Simulation summary

Tl2MgO4 in Imma; DFT (r2SCAN); optical dielectric constant calculated with r2SCAN: 6.54
iron sesquioxide in C2/m; r²SCAN+U; mass density: 4.78 g/cm³; ΔE vs. competing phases: 45 meV per atom; vs experiment: Fe2O3 (hematite, R-3c): density 5.25 g/cm³
PbLu2Se4 in Cmmm; r²SCAN+rVV10; volume per atom: 26.4 A^3/atom
DyAgSe2 in P212121; hybrid DFT (HSE06) (remark: 4f levels left out); calculated Eg^dir: 1.99 eV
LiFe(O2)2 in P42/n; r²SCAN+U; volume per atom: 13.5 A^3/atom
PrFe2Si2 in I4/mmm, compare: elements; RPBE (remark: 4f moments left out); largest atomic magnetic moment calculated with the RPBE functional: 0.00 μB
MgSO4 in I41/amd; DFT (r2SCAN); mass density: 3.27 g/cm³; cohesive energy per atom: 4.72 eV atom⁻¹; vs experiment: MgSO4 (phase not stated): density 2.96 g/cm³, cohesive energy 4.6779 eV per atom (enthalpy of atomisation at 298 K)
BaPb(BO3)2 in R-3; r²SCAN+rVV10; volume per atom: 13.6 A^3/atom
ScIr3B2 in P6/mmm; DFT (r2SCAN); mass density: 13.85 g/cm³; ΔE vs. competing phases: 57 meV per atom; cohesive energy per atom: 6.98 eV atom⁻¹; density of states at the Fermi level: 0.15 per eV per atom
RbMnIO6 in P312; DFT (r2SCAN); degree of spin polarisation of a current flowing in the best direction: 0.0 %; maximum altermagnetic spin splitting: 0.00 eV; mean altermagnetic band splitting: 0.000 eV
B9O13Cl in P21; r²SCAN+rVV10; bulk modulus B: 53 GPa
SrAl4 in I4/mmm; DFT (r2SCAN); net magnetic moment μ: 0.00 μ_B/atom
NaHg3O3I in R-3; hybrid DFT (HSE06); calculated band gap: 2.42 eV
SrCdSiS4 in I-4; r²SCAN+rVV10; mass density: 3.61 g/cm³; ΔE vs. competing phases: 15 meV per atom; cohesive energy per atom: 4.22 eV atom⁻¹; vs experiment: SrCdSiS4 (orthorhombic): density 3.559 g/cm³ (single crystal, calculated from X-ray cell)
Li3Sn in Fm-3m; DFT (r2SCAN); volume per atom: 17.7 A^3/atom
Cd3Sb2 in P-1; hybrid DFT (HSE06); calculated band gap: 0.29 eV
SmSiO2N in P4/mmm; DFT-PBE; heat of formation: -2.21 eV atom⁻¹
Li3FeSe2I2 in P-4m2; hybrid DFT (HSE06); calculated band gap: 2.12 eV
K3Zn(NO3)Cl4 in Pnma; r²SCAN+rVV10; net magnetic moment μ: 0.00 μ_B/atom
Ba2CaTeO6 in Fm-3m; G0W0 from r²SCAN; calculated difference between the direct and fundamental G0W0 band gaps without excitonic effects: 0.00 eV
Ti2Nb3 in I4/mmm; DFT-PBE; volume per atom: 17.8 A^3/atom
OsV2O6 in P42/mnm; r²SCAN+U; calculated band gap: 0.00 eV
strontium diazide in I422; DFT (r2SCAN); heat of formation: -0.21 eV atom⁻¹; vs experiment: Sr(N3)2 (Fddd): formation enthalpy 7.2 kJ/mol, or 0.0107 eV/atom (298 K)
NaAsTeSe in Cc; hybrid DFT (HSE06); calculated Eg^dir: 0.95 eV
CaCu2S2 in P-3m1; DD-r²SCANH with spin-orbit coupling; calculated band gap: 2.64 eV
Cs3Mo2F9 in R3m; DFT (r2SCAN); calculated band gap: 2.65 eV
Ga4SeS3 in P3m1; r²SCAN+rVV10; net magnetic moment μ: 0.00 μ_B/atom
BaZn(CO3)2 in R-3c; hybrid DFT (HSE06); calculated Eg^dir: 5.93 eV
FeCo3AlSi in Immm; DFT-PBE; volume per atom: 11.3 A^3/atom
Mn3Cu3GeAs2 in P-62m; DFT (r2SCAN); maximum atomic magnetic moment μ_max: 3.99 μB; magnetisation μ0M: 0.00 T; Fermi-level spin polarization magnitude: 0.0 %; E(lowest non-FM order) − E(FM): -150 meV per magnetic atom
SrCuF4 in Cmc21; a test of r²SCAN's magnetic order (no splitting calculated); mean AM spin splitting at the HSE06 level: 0.000 eV
LuRhGe in P-62m; DFT (r2SCAN); net magnetic moment μ: 0.00 μ_B/atom